Simulation summary

WMoSi4 (P4/nmm); DFT-LDA; density of states within about 0.4 eV of the Fermi energy: 0.110 states/eV per atom
Cs3RbPd2TeSe3 (P1); vdW-DF3-opt2 (remark: doubtful); electron effective mass: 0.75 m_e